Relaxed structures from a DFT study of a neutral In atom on Ge's site in clean Ge(001)-2×1, strained by −3.0% in its plane

They can include metastable forms and reference structures, such as a clean host or a free molecule. Learned potentials proposed many of the starting structures, and made any amorphous part.

A slab (Ge111H16In), relaxed in r2SCAN+rVV10 with the first 32 atoms held:
128
Lattice="10.975 0 0 0 10.975 0 0 0 32.5" pbc="T T F"
H 3.304 0.56 6
H 8.791 0.56 6
H 4.928 2.184 6
H 10.415 2.184 6
H 0.56 3.304 6
H 6.047 3.304 6
H 2.184 4.928 6
H 7.671 4.928 6
H 3.304 6.047 6
H 8.791 6.047 6
H 4.928 7.671 6
H 10.415 7.671 6
H 0.56 8.791 6
H 6.047 8.791 6
H 2.184 10.415 6
H 7.671 10.415 6
Ge 4.116 1.372 7.026
Ge 9.603 1.372 7.026
Ge 1.372 4.116 7.026
Ge 6.859 4.116 7.026
Ge 4.116 6.859 7.026
Ge 9.603 6.859 7.026
Ge 1.372 9.603 7.026
Ge 6.859 9.603 7.026
Ge 0 0 8.47
Ge 5.487 0 8.47
Ge 2.744 2.744 8.47
Ge 8.231 2.744 8.47
Ge 0 5.487 8.47
Ge 5.487 5.487 8.47
Ge 2.744 8.231 8.47
Ge 8.231 8.231 8.47
Ge 1.372 1.372 9.904
Ge 6.859 1.372 9.909
Ge 4.116 4.116 9.91
Ge 9.603 4.116 9.904
Ge 1.372 6.859 9.909
Ge 6.859 6.859 9.905
Ge 4.116 9.603 9.904
Ge 9.603 9.603 9.91
Ge 2.744 0 11.343
Ge 0 2.744 11.343
Ge 8.232 5.488 11.344
Ge 5.488 8.232 11.345
Ge 8.23 0 11.354
Ge 5.488 2.743 11.355
Ge 2.743 5.487 11.355
Ge 0 8.23 11.354
Ge 4.11 1.367 12.792
Ge 9.606 1.378 12.79
Ge 1.367 4.111 12.792
Ge 6.865 4.119 12.791
Ge 4.118 6.865 12.791
Ge 9.599 6.855 12.793
Ge 1.377 9.606 12.79
Ge 6.855 9.599 12.793
Ge 0.004 0.004 14.23
Ge 2.734 2.734 14.238
Ge 8.241 2.753 14.239
Ge 5.492 5.492 14.231
Ge 10.969 5.481 14.237
Ge 2.753 8.241 14.239
Ge 8.223 8.223 14.24
Ge 5.481 10.97 14.237
Ge 1.366 1.365 15.695
Ge 6.86 1.374 15.66
Ge 4.115 4.115 15.657
Ge 9.605 4.119 15.703
Ge 1.373 6.861 15.659
Ge 6.854 6.854 15.695
Ge 4.119 9.606 15.703
Ge 9.604 9.605 15.659
Ge 8.23 0 17.098
Ge 5.488 2.747 17.099
Ge 2.746 5.488 17.097
Ge 0 8.231 17.099
Ge 2.74 0.001 17.154
Ge 0.001 2.74 17.154
Ge 8.226 5.489 17.155
Ge 5.489 8.226 17.155
Ge 4.131 1.397 18.565
Ge 9.575 1.358 18.57
Ge 1.397 4.131 18.565
Ge 6.836 4.099 18.575
Ge 4.098 6.835 18.573
Ge 9.613 6.887 18.567
Ge 1.358 9.575 18.571
Ge 6.887 9.613 18.567
Ge 5.505 0.015 19.995
Ge 8.184 2.71 20.035
Ge 2.799 2.799 20.027
Ge 0.015 5.505 19.994
Ge 5.471 5.472 20.034
Ge 2.71 8.183 20.034
Ge 8.272 8.273 20.039
Ge 10.948 10.948 20.004
Ge 1.379 1.382 21.346
Ge 9.585 4.131 21.376
Ge 6.869 6.873 21.406
Ge 4.128 9.586 21.375
Ge 6.828 1.348 21.531
Ge 1.349 6.826 21.531
Ge 4.138 4.137 21.573
Ge 9.624 9.623 21.551
Ge 10.969 2.739 22.776
Ge 8.21 5.464 22.849
Ge 2.734 10.97 22.774
Ge 5.462 8.215 22.852
Ge 10.967 8.201 23.021
Ge 8.203 10.966 23.022
Ge 5.494 2.727 23.05
Ge 2.728 5.493 23.051
Ge 3.963 1.385 24.394
Ge 9.544 1.513 24.365
Ge 1.392 3.959 24.398
Ge 7.001 4.035 24.42
Ge 4.035 7 24.421
Ge 1.512 9.542 24.365
Ge 9.453 6.93 24.452
Ge 6.939 9.45 24.457
Ge 0.702 0.7 25.192
Ge 10.253 4.785 25.237
Ge 4.79 10.245 25.234
In 6.304 6.302 25.599
Ge 2.367 2.36 26.068
Ge 8.621 3.083 26.091
Ge 3.083 8.619 26.092
Ge 8.156 8.147 26.212

A slab (Ge111H16In, net moment 1 μB), relaxed in r2SCAN+rVV10 with the first 32 atoms held:
128
Lattice="10.975 0 0 0 10.975 0 0 0 32.5" pbc="T T F"
H 3.304 0.56 6
H 8.791 0.56 6
H 4.928 2.184 6
H 10.415 2.184 6
H 0.56 3.304 6
H 6.047 3.304 6
H 2.184 4.928 6
H 7.671 4.928 6
H 3.304 6.047 6
H 8.791 6.047 6
H 4.928 7.671 6
H 10.415 7.671 6
H 0.56 8.791 6
H 6.047 8.791 6
H 2.184 10.415 6
H 7.671 10.415 6
Ge 4.116 1.372 7.026
Ge 9.603 1.372 7.026
Ge 1.372 4.116 7.026
Ge 6.859 4.116 7.026
Ge 4.116 6.859 7.026
Ge 9.603 6.859 7.026
Ge 1.372 9.603 7.026
Ge 6.859 9.603 7.026
Ge 0 0 8.47
Ge 5.487 0 8.47
Ge 2.744 2.744 8.47
Ge 8.231 2.744 8.47
Ge 0 5.487 8.47
Ge 5.487 5.487 8.47
Ge 2.744 8.231 8.47
Ge 8.231 8.231 8.47
Ge 1.371 1.373 9.905
Ge 6.86 1.371 9.909
Ge 4.116 4.115 9.91
Ge 9.602 4.117 9.905
Ge 1.373 6.859 9.909
Ge 6.858 6.86 9.905
Ge 4.116 9.603 9.905
Ge 9.603 9.603 9.91
Ge 2.744 0.002 11.343
Ge 10.973 2.744 11.345
Ge 8.231 5.49 11.345
Ge 5.486 8.231 11.345
Ge 8.232 0 11.353
Ge 5.488 2.742 11.352
Ge 2.743 5.487 11.353
Ge 0.001 8.231 11.352
Ge 4.113 1.369 12.792
Ge 9.606 1.374 12.794
Ge 1.367 4.112 12.791
Ge 6.864 4.118 12.789
Ge 4.118 6.861 12.793
Ge 9.601 6.857 12.793
Ge 1.377 9.607 12.788
Ge 6.855 9.6 12.791
Ge 0.012 0.007 14.234
Ge 2.74 2.742 14.234
Ge 8.233 2.748 14.235
Ge 5.496 5.491 14.233
Ge 10.965 5.478 14.237
Ge 2.746 8.236 14.235
Ge 8.23 8.232 14.235
Ge 5.477 10.965 14.236
Ge 1.382 1.37 15.693
Ge 6.849 1.375 15.661
Ge 4.112 4.122 15.664
Ge 9.603 4.107 15.698
Ge 1.363 6.863 15.661
Ge 6.869 6.856 15.685
Ge 4.116 9.594 15.698
Ge 9.605 9.614 15.665
Ge 8.231 0.016 17.099
Ge 0.008 2.737 17.146
Ge 5.473 2.741 17.104
Ge 2.741 5.501 17.099
Ge 8.23 5.484 17.145
Ge 5.497 8.219 17.139
Ge 10.964 8.231 17.104
Ge 2.747 10.97 17.149
Ge 6.889 9.61 18.549
Ge 4.136 1.374 18.582
Ge 9.591 1.361 18.576
Ge 1.393 4.136 18.559
Ge 6.835 4.098 18.561
Ge 4.114 6.837 18.571
Ge 9.616 6.866 18.574
Ge 1.356 9.58 18.565
Ge 5.549 0.013 20.009
Ge 2.757 2.767 20.009
Ge 8.218 2.755 20.013
Ge 5.444 5.432 20.031
Ge 0.039 5.517 20.018
Ge 2.747 8.222 20.005
Ge 8.236 8.239 20.015
Ge 10.924 10.916 20.015
Ge 1.305 1.401 21.356
Ge 9.556 4.199 21.411
Ge 6.799 6.881 21.394
Ge 4.12 9.636 21.395
Ge 6.908 1.365 21.504
Ge 1.417 6.859 21.504
Ge 9.594 9.554 21.539
Ge 4.11 4.074 21.555
Ge 2.718 0.068 22.773
Ge 10.895 2.759 22.812
Ge 8.173 5.584 22.884
Ge 5.436 8.226 22.872
Ge 5.518 2.684 22.987
Ge 2.737 5.466 23.004
Ge 0.049 8.204 22.983
Ge 8.251 10.961 23.002
Ge 1.411 9.698 24.331
Ge 4.229 1.187 24.408
Ge 9.835 1.16 24.439
Ge 6.979 4.041 24.36
Ge 1.263 4.09 24.371
Ge 9.781 6.711 24.438
Ge 6.772 9.628 24.393
Ge 4.222 6.708 24.468
Ge 2.11 1.985 25.192
Ge 9.091 3.296 25.182
Ge 3.499 8.869 25.165
Ge 7.78 7.66 25.32
Ge 0.493 0.256 26.069
Ge 10.675 5.04 26.074
In 6.057 5.772 26.145
Ge 5.152 10.542 26.065

A slab (Ge111H16In), relaxed in r2SCAN+rVV10 with the first 32 atoms held:
128
Lattice="10.975 0 0 0 10.975 0 0 0 32.5" pbc="T T F"
H 3.304 0.56 6
H 8.791 0.56 6
H 4.928 2.184 6
H 10.415 2.184 6
H 0.56 3.304 6
H 6.047 3.304 6
H 2.184 4.928 6
H 7.671 4.928 6
H 3.304 6.047 6
H 8.791 6.047 6
H 4.928 7.671 6
H 10.415 7.671 6
H 0.56 8.791 6
H 6.047 8.791 6
H 2.184 10.415 6
H 7.671 10.415 6
Ge 4.116 1.372 7.026
Ge 9.603 1.372 7.026
Ge 1.372 4.116 7.026
Ge 6.859 4.116 7.026
Ge 4.116 6.859 7.026
Ge 9.603 6.859 7.026
Ge 1.372 9.603 7.026
Ge 6.859 9.603 7.026
Ge 0 0 8.47
Ge 5.487 0 8.47
Ge 2.744 2.744 8.47
Ge 8.231 2.744 8.47
Ge 0 5.487 8.47
Ge 5.487 5.487 8.47
Ge 2.744 8.231 8.47
Ge 8.231 8.231 8.47
Ge 1.373 1.37 9.904
Ge 6.859 1.373 9.91
Ge 4.114 4.116 9.909
Ge 9.604 4.115 9.904
Ge 1.371 6.861 9.91
Ge 6.861 6.857 9.905
Ge 4.116 9.602 9.904
Ge 9.602 9.604 9.909
Ge 0.003 2.744 11.343
Ge 8.232 5.484 11.349
Ge 5.49 8.231 11.343
Ge 2.743 10.972 11.346
Ge 8.231 0.002 11.356
Ge 5.485 2.744 11.356
Ge 2.744 5.489 11.356
Ge 10.973 8.233 11.356
Ge 4.11 1.366 12.791
Ge 9.611 1.378 12.789
Ge 1.369 4.113 12.791
Ge 6.862 4.116 12.795
Ge 4.123 6.864 12.79
Ge 9.599 6.856 12.794
Ge 1.374 9.607 12.796
Ge 6.855 9.6 12.791
Ge 0.007 0.013 14.242
Ge 2.739 2.739 14.237
Ge 8.237 2.742 14.239
Ge 5.499 5.5 14.242
Ge 10.967 5.478 14.24
Ge 2.75 8.233 14.238
Ge 8.225 8.229 14.24
Ge 5.477 10.965 14.24
Ge 1.369 1.384 15.702
Ge 6.869 1.352 15.664
Ge 4.126 4.11 15.657
Ge 9.59 4.119 15.696
Ge 1.381 6.848 15.663
Ge 6.86 6.87 15.706
Ge 4.108 9.602 15.7
Ge 9.606 9.605 15.664
Ge 5.512 2.745 17.093
Ge 2.752 5.469 17.106
Ge 0.01 8.231 17.094
Ge 8.225 10.95 17.127
Ge 2.741 0.009 17.154
Ge 10.955 2.751 17.155
Ge 8.233 5.499 17.163
Ge 5.478 8.235 17.164
Ge 4.154 1.396 18.549
Ge 9.568 1.36 18.577
Ge 1.372 4.14 18.568
Ge 6.846 4.103 18.577
Ge 4.104 6.823 18.575
Ge 9.631 6.895 18.571
Ge 1.349 9.589 18.565
Ge 6.871 9.596 18.61
Ge 5.537 0.07 20.037
Ge 2.757 2.75 19.983
Ge 8.228 2.754 20.042
Ge 5.452 5.438 20.046
Ge 0.058 5.565 20.039
Ge 2.729 8.211 20
Ge 10.907 10.922 20.015
Ge 8.234 8.193 20.068
Ge 1.401 1.304 21.336
Ge 9.679 4.132 21.396
Ge 4.176 9.564 21.352
Ge 4.053 4.099 21.518
Ge 6.94 6.692 21.471
Ge 9.54 9.61 21.549
Ge 6.852 1.448 21.564
Ge 1.382 6.934 21.57
Ge 0.093 2.711 22.768
Ge 5.578 8.201 22.773
Ge 2.724 10.86 22.781
Ge 8.223 0.072 23.044
Ge 5.405 2.772 23.034
Ge 8.293 5.298 22.998
Ge 2.757 5.533 23.031
Ge 10.915 8.272 23.058
Ge 4.066 1.208 24.307
Ge 9.689 1.509 24.358
Ge 1.218 4.238 24.389
Ge 9.627 6.749 24.44
Ge 4.21 6.974 24.376
Ge 6.7 9.708 24.385
Ge 1.167 9.838 24.446
In 6.386 4.296 24.885
Ge 1.975 2.088 25.187
Ge 3.335 9.086 25.175
Ge 8.824 3.592 25.307
Ge 7.481 7.593 25.274
Ge 0.25 0.516 26.084
Ge 10.626 5.156 26.098
Ge 5.064 10.671 26.051
Ge 5.632 6.334 26.368

A slab (Ge111H16In), relaxed in r2SCAN+rVV10 with the first 32 atoms held:
128
Lattice="10.975 0 0 0 10.975 0 0 0 32.5" pbc="T T F"
H 3.304 0.56 6
H 8.791 0.56 6
H 4.928 2.184 6
H 10.415 2.184 6
H 0.56 3.304 6
H 6.047 3.304 6
H 2.184 4.928 6
H 7.671 4.928 6
H 3.304 6.047 6
H 8.791 6.047 6
H 4.928 7.671 6
H 10.415 7.671 6
H 0.56 8.791 6
H 6.047 8.791 6
H 2.184 10.415 6
H 7.671 10.415 6
Ge 4.116 1.372 7.026
Ge 9.603 1.372 7.026
Ge 1.372 4.116 7.026
Ge 6.859 4.116 7.026
Ge 4.116 6.859 7.026
Ge 9.603 6.859 7.026
Ge 1.372 9.603 7.026
Ge 6.859 9.603 7.026
Ge 0 0 8.47
Ge 5.487 0 8.47
Ge 2.744 2.744 8.47
Ge 8.231 2.744 8.47
Ge 0 5.487 8.47
Ge 5.487 5.487 8.47
Ge 2.744 8.231 8.47
Ge 8.231 8.231 8.47
Ge 1.371 1.372 9.904
Ge 6.86 1.371 9.909
Ge 4.117 4.115 9.91
Ge 9.601 4.118 9.905
Ge 1.373 6.858 9.909
Ge 6.859 6.86 9.904
Ge 4.114 9.605 9.904
Ge 9.604 9.602 9.91
Ge 2.741 -0.001 11.346
Ge 0 2.746 11.343
Ge 8.228 5.488 11.349
Ge 5.488 8.234 11.343
Ge 8.233 0 11.356
Ge 5.488 2.741 11.356
Ge 2.746 5.487 11.356
Ge 0.001 8.229 11.356
Ge 4.109 1.366 12.791
Ge 9.608 1.379 12.79
Ge 1.368 4.111 12.791
Ge 6.86 4.118 12.795
Ge 4.122 6.867 12.789
Ge 9.599 6.855 12.794
Ge 1.375 9.605 12.795
Ge 6.856 9.599 12.791
Ge 0.002 0.006 14.237
Ge 2.733 2.733 14.24
Ge 8.243 2.755 14.241
Ge 5.486 5.493 14.238
Ge 10.972 5.481 14.24
Ge 2.757 8.239 14.243
Ge 8.222 8.223 14.241
Ge 5.482 10.97 14.237
Ge 1.369 1.365 15.7
Ge 6.855 1.381 15.656
Ge 4.097 4.124 15.663
Ge 9.612 4.117 15.706
Ge 6.862 6.847 15.696
Ge 1.374 6.861 15.663
Ge 4.127 9.601 15.703
Ge 9.593 9.612 15.663
Ge 8.215 0.008 17.105
Ge 5.49 2.767 17.093
Ge 2.721 5.481 17.125
Ge 0 8.24 17.093
Ge 0.002 2.735 17.164
Ge 8.242 5.49 17.164
Ge 5.493 8.213 17.155
Ge 2.751 10.974 17.154
Ge 4.14 1.41 18.55
Ge 9.566 1.362 18.576
Ge 1.367 4.127 18.606
Ge 6.846 4.102 18.575
Ge 4.101 6.825 18.577
Ge 9.638 6.888 18.573
Ge 1.357 9.58 18.565
Ge 6.884 9.603 18.567
Ge 5.497 0.015 19.982
Ge 8.181 2.711 20.047
Ge 2.811 2.793 20.036
Ge 5.495 5.481 20.04
Ge 2.69 8.165 20.017
Ge 8.307 8.289 20.039
Ge 10.953 10.959 20
Ge 10.944 5.492 20.064
Ge 4.057 9.628 21.335
Ge 1.337 1.424 21.351
Ge 6.878 6.926 21.393
Ge 6.84 1.314 21.52
Ge 9.452 4.191 21.464
Ge 4.186 4.11 21.563
Ge 1.377 6.801 21.553
Ge 9.672 9.615 21.571
Ge 10.952 2.825 22.771
Ge 5.463 8.316 22.766
Ge 2.636 10.948 22.778
Ge 8.273 0.019 23.033
Ge 5.506 2.663 23.034
Ge 2.814 5.482 23.048
Ge 8.058 5.54 22.984
Ge 0.034 8.175 23.061
Ge 3.943 1.329 24.311
Ge 9.708 1.476 24.379
Ge 1.466 3.963 24.384
Ge 9.482 6.889 24.442
Ge 4.246 6.955 24.364
Ge 1.599 9.409 24.442
Ge 6.972 9.456 24.387
In 7.042 3.674 24.854
Ge 0.846 0.603 25.178
Ge 4.821 10.213 25.189
Ge 10.33 4.747 25.281
Ge 6.327 6.104 25.329
Ge 2.432 2.331 26.051
Ge 7.9 7.903 26.103
Ge 3.247 8.492 26.086
Ge 9.057 2.905 26.363

A slab (Ge111H16In), relaxed in r2SCAN+rVV10 with the first 32 atoms held:
128
Lattice="10.975 0 0 0 10.975 0 0 0 32.5" pbc="T T F"
H 3.304 0.56 6
H 8.791 0.56 6
H 4.928 2.184 6
H 10.415 2.184 6
H 0.56 3.304 6
H 6.047 3.304 6
H 2.184 4.928 6
H 7.671 4.928 6
H 3.304 6.047 6
H 8.791 6.047 6
H 4.928 7.671 6
H 10.415 7.671 6
H 0.56 8.791 6
H 6.047 8.791 6
H 2.184 10.415 6
H 7.671 10.415 6
Ge 4.116 1.372 7.026
Ge 9.603 1.372 7.026
Ge 1.372 4.116 7.026
Ge 6.859 4.116 7.026
Ge 4.116 6.859 7.026
Ge 9.603 6.859 7.026
Ge 1.372 9.603 7.026
Ge 6.859 9.603 7.026
Ge 0 0 8.47
Ge 5.487 0 8.47
Ge 2.744 2.744 8.47
Ge 8.231 2.744 8.47
Ge 0 5.487 8.47
Ge 5.487 5.487 8.47
Ge 2.744 8.231 8.47
Ge 8.231 8.231 8.47
Ge 1.372 1.371 9.903
Ge 6.86 1.371 9.909
Ge 4.116 4.116 9.91
Ge 9.602 4.116 9.904
Ge 1.372 6.859 9.91
Ge 6.86 6.859 9.904
Ge 4.115 9.604 9.903
Ge 9.604 9.603 9.91
Ge 0.002 2.746 11.343
Ge 8.229 5.486 11.348
Ge 5.489 8.234 11.343
Ge 2.741 10.973 11.345
Ge 8.233 0.001 11.356
Ge 5.487 2.742 11.355
Ge 2.746 5.488 11.357
Ge 0 8.23 11.357
Ge 4.109 1.366 12.789
Ge 9.611 1.379 12.79
Ge 1.369 4.111 12.792
Ge 6.861 4.117 12.794
Ge 4.123 6.868 12.791
Ge 9.599 6.854 12.793
Ge 1.376 9.605 12.795
Ge 6.857 9.599 12.791
Ge 0.006 0.007 14.24
Ge 2.735 2.734 14.239
Ge 8.243 2.751 14.239
Ge 5.493 5.497 14.239
Ge 10.97 5.48 14.239
Ge 2.754 8.239 14.244
Ge 8.224 8.224 14.24
Ge 5.48 10.968 14.233
Ge 1.371 1.371 15.703
Ge 6.86 1.369 15.653
Ge 4.107 4.121 15.658
Ge 9.606 4.119 15.703
Ge 1.375 6.857 15.664
Ge 6.863 6.855 15.702
Ge 4.122 9.605 15.703
Ge 9.602 9.604 15.663
Ge 5.501 2.763 17.082
Ge 2.73 5.477 17.116
Ge 0.006 8.236 17.103
Ge 8.218 10.966 17.103
Ge 2.751 0.003 17.158
Ge 10.97 2.74 17.16
Ge 8.245 5.498 17.167
Ge 5.486 8.22 17.159
Ge 4.148 1.417 18.545
Ge 9.567 1.351 18.567
Ge 1.365 4.136 18.592
Ge 6.846 4.106 18.568
Ge 4.095 6.827 18.576
Ge 9.64 6.89 18.588
Ge 1.364 9.579 18.572
Ge 6.888 9.594 18.578
Ge 5.513 0.032 19.981
Ge 8.201 2.726 20.028
Ge 2.793 2.79 20.011
Ge 5.48 5.473 20.033
Ge 2.699 8.17 20.031
Ge 10.94 10.943 20
Ge 0.007 5.516 20.07
Ge 8.279 8.254 20.063
Ge 1.361 1.387 21.333
Ge 4.112 9.606 21.333
Ge 9.533 4.149 21.44
Ge 6.9 6.829 21.433
Ge 6.846 1.363 21.512
Ge 4.126 4.139 21.541
Ge 1.375 6.843 21.598
Ge 9.645 9.607 21.571
Ge 2.655 10.901 22.745
Ge 0.091 2.841 22.76
Ge 5.533 8.307 22.769
Ge 8.257 0.051 23.015
Ge 5.433 2.674 22.988
Ge 8.172 5.456 22.987
Ge 2.808 5.501 23.094
Ge 10.936 8.181 23.106
Ge 3.897 1.343 24.286
Ge 9.741 1.472 24.346
Ge 1.372 4.072 24.435
Ge 4.185 7.069 24.382
Ge 1.527 9.491 24.423
Ge 6.974 9.502 24.407
Ge 9.533 6.757 24.515
In 6.692 3.906 24.855
Ge 0.872 0.716 25.226
Ge 4.795 10.253 25.201
Ge 9.173 3.572 25.449
Ge 6.281 6.365 25.415
Ge 2.47 2.437 26.036
Ge 10.852 5.24 26.082
Ge 7.999 7.994 26.123
Ge 3.16 8.587 26.094

A slab (Ge111H16In), relaxed in r2SCAN+rVV10 with the first 32 atoms held:
128
Lattice="10.975 0 0 0 10.975 0 0 0 32.5" pbc="T T F"
H 3.304 0.56 6
H 8.791 0.56 6
H 4.928 2.184 6
H 10.415 2.184 6
H 0.56 3.304 6
H 6.047 3.304 6
H 2.184 4.928 6
H 7.671 4.928 6
H 3.304 6.047 6
H 8.791 6.047 6
H 4.928 7.671 6
H 10.415 7.671 6
H 0.56 8.791 6
H 6.047 8.791 6
H 2.184 10.415 6
H 7.671 10.415 6
Ge 4.116 1.372 7.026
Ge 9.603 1.372 7.026
Ge 1.372 4.116 7.026
Ge 6.859 4.116 7.026
Ge 4.116 6.859 7.026
Ge 9.603 6.859 7.026
Ge 1.372 9.603 7.026
Ge 6.859 9.603 7.026
Ge 0 0 8.47
Ge 5.487 0 8.47
Ge 2.744 2.744 8.47
Ge 8.231 2.744 8.47
Ge 0 5.487 8.47
Ge 5.487 5.487 8.47
Ge 2.744 8.231 8.47
Ge 8.231 8.231 8.47
Ge 1.373 1.371 9.905
Ge 6.86 1.371 9.908
Ge 4.115 4.117 9.908
Ge 9.602 4.116 9.905
Ge 1.372 6.859 9.909
Ge 6.86 6.858 9.905
Ge 4.115 9.604 9.905
Ge 9.603 9.604 9.909
Ge 2.745 0.001 11.35
Ge 0 2.744 11.345
Ge 8.23 5.487 11.35
Ge 5.487 8.231 11.345
Ge 8.231 0 11.356
Ge 5.488 2.744 11.35
Ge 2.744 5.487 11.356
Ge 0 8.231 11.353
Ge 4.115 1.373 12.792
Ge 9.607 1.377 12.792
Ge 1.369 4.111 12.792
Ge 6.86 4.115 12.792
Ge 4.12 6.864 12.792
Ge 9.6 6.858 12.793
Ge 1.375 9.604 12.793
Ge 6.855 9.599 12.792
Ge 0.003 0.004 14.238
Ge 2.738 2.737 14.242
Ge 8.237 2.75 14.242
Ge 5.489 5.489 14.238
Ge 10.972 5.484 14.238
Ge 2.752 8.238 14.242
Ge 8.224 8.224 14.242
Ge 5.486 10.973 14.237
Ge 1.373 1.365 15.695
Ge 6.867 1.367 15.67
Ge 4.108 4.121 15.67
Ge 9.603 4.122 15.695
Ge 6.859 6.85 15.693
Ge 1.375 6.858 15.668
Ge 4.116 9.612 15.694
Ge 9.6 9.605 15.667
Ge 0 2.744 17.14
Ge 5.488 2.744 17.1
Ge 2.738 5.49 17.128
Ge 0 8.232 17.108
Ge 5.488 8.231 17.137
Ge 8.237 10.973 17.128
Ge 8.235 5.49 17.161
Ge 2.741 10.972 17.161
Ge 4.133 1.393 18.565
Ge 9.605 1.364 18.578
Ge 1.37 4.124 18.578
Ge 6.843 4.094 18.566
Ge 4.095 6.871 18.571
Ge 9.626 6.883 18.582
Ge 1.349 9.58 18.582
Ge 6.88 9.592 18.571
Ge 5.506 0.004 19.999
Ge 8.195 2.702 20.026
Ge 2.781 2.785 20.026
Ge 0.003 5.499 20.045
Ge 5.469 5.483 19.998
Ge 10.972 10.964 20.044
Ge 2.694 8.196 20.058
Ge 8.282 8.266 20.058
Ge 1.414 1.374 21.419
Ge 9.559 4.115 21.42
Ge 6.881 6.841 21.398
Ge 4.093 9.623 21.399
Ge 6.847 1.335 21.488
Ge 4.13 4.152 21.488
Ge 1.352 6.828 21.573
Ge 9.624 9.634 21.573
Ge 0 2.745 22.805
Ge 5.488 8.232 22.771
Ge 8.217 5.492 22.913
Ge 2.756 10.972 22.912
Ge 8.204 0.028 23.039
Ge 2.773 5.459 23.039
Ge 0.001 8.231 23.057
In 5.488 2.743 23.195
Ge 9.578 1.511 24.408
Ge 1.401 3.975 24.409
Ge 4.162 6.947 24.38
Ge 9.438 6.987 24.448
Ge 1.538 9.473 24.449
Ge 6.816 9.515 24.381
Ge 3.865 1.41 24.66
Ge 7.112 4.074 24.662
Ge 0.673 0.616 25.269
Ge 10.304 4.869 25.268
Ge 6.306 6.239 25.319
Ge 4.673 10.221 25.321
Ge 7.868 8.024 26.102
Ge 3.109 8.436 26.101
Ge 2.173 2.355 26.206
Ge 8.805 3.129 26.206

A slab (Ge111H16In), relaxed in r2SCAN+rVV10 with the first 32 atoms held:
128
Lattice="10.975 0 0 0 10.975 0 0 0 32.5" pbc="T T F"
H 3.304 0.56 6
H 8.791 0.56 6
H 4.928 2.184 6
H 10.415 2.184 6
H 0.56 3.304 6
H 6.047 3.304 6
H 2.184 4.928 6
H 7.671 4.928 6
H 3.304 6.047 6
H 8.791 6.047 6
H 4.928 7.671 6
H 10.415 7.671 6
H 0.56 8.791 6
H 6.047 8.791 6
H 2.184 10.415 6
H 7.671 10.415 6
Ge 4.116 1.372 7.026
Ge 9.603 1.372 7.026
Ge 1.372 4.116 7.026
Ge 6.859 4.116 7.026
Ge 4.116 6.859 7.026
Ge 9.603 6.859 7.026
Ge 1.372 9.603 7.026
Ge 6.859 9.603 7.026
Ge 0 0 8.47
Ge 5.487 0 8.47
Ge 2.744 2.744 8.47
Ge 8.231 2.744 8.47
Ge 0 5.487 8.47
Ge 5.487 5.487 8.47
Ge 2.744 8.231 8.47
Ge 8.231 8.231 8.47
Ge 1.373 1.371 9.905
Ge 6.86 1.371 9.908
Ge 4.115 4.116 9.908
Ge 9.602 4.116 9.905
Ge 1.373 6.859 9.909
Ge 6.86 6.859 9.905
Ge 4.115 9.604 9.905
Ge 9.602 9.603 9.909
Ge 2.744 0.001 11.35
Ge 0 2.744 11.345
Ge 8.231 5.487 11.35
Ge 5.487 8.231 11.345
Ge 8.231 0 11.356
Ge 5.487 2.744 11.35
Ge 2.744 5.487 11.356
Ge 0 8.231 11.353
Ge 4.117 1.372 12.792
Ge 9.608 1.376 12.792
Ge 1.367 4.111 12.792
Ge 6.858 4.116 12.792
Ge 4.121 6.863 12.792
Ge 9.602 6.857 12.793
Ge 1.373 9.606 12.793
Ge 6.854 9.6 12.792
Ge 0.007 0.008 14.242
Ge 2.742 2.742 14.238
Ge 8.233 2.745 14.237
Ge 5.494 5.493 14.242
Ge 10.968 5.48 14.242
Ge 2.747 8.234 14.238
Ge 8.228 8.228 14.238
Ge 5.481 10.969 14.242
Ge 1.382 1.372 15.694
Ge 6.864 1.365 15.67
Ge 4.11 4.123 15.67
Ge 9.594 4.115 15.694
Ge 1.373 6.856 15.668
Ge 6.866 6.858 15.695
Ge 4.109 9.604 15.695
Ge 9.602 9.606 15.667
Ge 0 2.744 17.137
Ge 5.487 2.744 17.1
Ge 2.742 5.494 17.128
Ge 0 8.231 17.108
Ge 5.488 8.231 17.14
Ge 8.234 10.969 17.128
Ge 8.234 5.49 17.161
Ge 2.741 10.971 17.161
Ge 4.137 1.388 18.566
Ge 9.615 1.351 18.572
Ge 1.361 4.136 18.571
Ge 6.838 4.099 18.565
Ge 4.108 6.862 18.579
Ge 9.627 6.882 18.582
Ge 1.349 9.58 18.581
Ge 6.868 9.601 18.578
Ge 5.529 0.037 20.026
Ge 8.227 2.725 19.998
Ge 2.748 2.762 19.998
Ge 5.446 5.45 20.026
Ge 2.732 8.228 20.045
Ge 8.242 8.234 20.044
Ge 0.035 5.537 20.058
Ge 10.941 10.924 20.057
Ge 1.391 1.35 21.398
Ge 9.583 4.139 21.399
Ge 6.857 6.817 21.42
Ge 4.116 9.647 21.42
Ge 6.896 1.384 21.488
Ge 4.08 4.101 21.488
Ge 1.403 6.879 21.573
Ge 9.573 9.582 21.573
Ge 10.974 2.744 22.77
Ge 5.486 8.232 22.805
Ge 2.739 0.015 22.913
Ge 8.234 5.476 22.913
Ge 8.203 0.027 23.038
Ge 2.773 5.458 23.039
Ge 0.001 8.231 23.057
In 5.488 2.743 23.195
Ge 9.692 1.415 24.381
Ge 1.285 4.068 24.38
Ge 9.734 6.693 24.449
Ge 4.257 6.831 24.409
Ge 6.72 9.628 24.407
Ge 1.244 9.768 24.448
Ge 4.158 1.119 24.663
Ge 6.821 4.366 24.66
Ge 1.993 1.925 25.318
Ge 8.985 3.559 25.32
Ge 7.616 7.558 25.27
Ge 3.362 8.902 25.268
Ge 0.207 0.363 26.101
Ge 10.771 5.121 26.101
Ge 5.876 6.058 26.206
Ge 5.103 10.4 26.206
